First-principles data

| crystal | space group | theory | result |
|---|---|---|---|
| Ta₁₄V | P4₂/mnm, #136 | r²SCAN | field gradient Vzz (V) 1.51 ×10²¹ V/m²; field gradient's asymmetry (V) 0.80; quadrupole coupling size (V) 1.89 MHz; highest NQR line (V) 0.378 MHz |
| Cs₂VAs₂ | Ibam, #72 | r²SCAN+rVV10 | field gradient Vzz (Cs) -5.93 ×10²¹ V/m²; field gradient's asymmetry (Cs) 0.03; quadrupole coupling size (Cs) 0.492 MHz; highest NQR line (Cs) 0.105 MHz; field gradient Vzz (V) -2.73 ×10²¹ V/m²; field gradient's asymmetry (V) 0.21 |
| Bi₂MnF₁₁ | C2/c, #15 | r²SCAN+U | field gradient Vzz (Bi) -5.70 ×10²¹ V/m²; field gradient's asymmetry (Bi) 0.79; quadrupole coupling size (Bi) 58.1 MHz; highest NQR line (Bi) 9.18 MHz; field gradient Vzz (Mn) 3.30 ×10²¹ V/m²; field gradient's asymmetry (Mn) 0.16 |
| Ti₄WIr₃ | I4/mmm, #139 | r²SCAN | field gradient Vzz (Ti) 0.20 ×10²¹ V/m²; field gradient's asymmetry (Ti) 0.09; quadrupole coupling size (Ti) 1.22 MHz; highest NQR line (Ti) 0.262 MHz; field gradient Vzz (W) 1.02 ×10²¹ V/m²; field gradient's asymmetry (W) 0.00 |
| Y2Ag3Al5 | Ibam | r²SCAN | field gradient Vzz (Y) 4.15 ×10²¹ V/m²; field gradient's asymmetry (Y) 0.18 |
| LiAcNI | R3m, #160 | r²SCAN+rVV10 | field gradient Vzz (N) -0.018 ×10²¹ V/m²; field gradient's asymmetry (N) 0.00; quadrupole coupling size (N) 0.0090 MHz; highest NQR line (N) 0.0068 MHz; field gradient Vzz (I) 9.20 ×10²¹ V/m²; field gradient's asymmetry (I) 0.00 |
| SrZnSnSe₄ | Ama2, #40 | r²SCAN+rVV10 | field gradient Vzz (Sr) 2.71 ×10²¹ V/m²; field gradient's asymmetry (Sr) 0.65; quadrupole coupling size (Sr) 20.0 MHz; highest NQR line (Sr) 3.22 MHz; field gradient Vzz (Zn) -3.07 ×10²¹ V/m²; field gradient's asymmetry (Zn) 0.80 |
| RaThAs₂ | R3̄m, #166 | r²SCAN+rVV10 | field gradient Vzz (Ra) -19.0 ×10²¹ V/m²; field gradient's asymmetry (Ra) 0.00; field gradient Vzz (Th) 8.16 ×10²¹ V/m²; field gradient's asymmetry (Th) 0.00; quadrupole coupling size (Th) 613 MHz; highest NQR line (Th) 184 MHz |
| Zr₂IrZn | P2₁/m, #11 | r²SCAN | field gradient Vzz (Zn) 6.85 ×10²¹ V/m²; field gradient's asymmetry (Zn) 0.16; quadrupole coupling size (Zn) 20.2 MHz; highest NQR line (Zn) 6.03 MHz |
| RbNp₂F₈ | C2/m, #12 | r²SCAN+U | field gradient Vzz (Rb) 1.36 ×10²¹ V/m²; field gradient's asymmetry (Rb) 0.64; quadrupole coupling size (Rb) 4.39 MHz; highest NQR line (Rb) 2.34 MHz |
| Rb₆OsF₁₂ | R3̄, #148 | r²SCAN | field gradient Vzz (Rb) -6.57 ×10²¹ V/m²; field gradient's asymmetry (Rb) 0.58; quadrupole coupling size (Rb) 21.2 MHz; highest NQR line (Rb) 11.2 MHz |
| NbNi₉Cu₂ | P4/mmm, #123 | r²SCAN | field gradient Vzz (Nb) -0.12 ×10²¹ V/m²; field gradient's asymmetry (Nb) 0.00; quadrupole coupling size (Nb) 0.935 MHz; highest NQR line (Nb) 0.156 MHz; field gradient Vzz (Cu) 0.23 ×10²¹ V/m²; field gradient's asymmetry (Cu) 0.00 |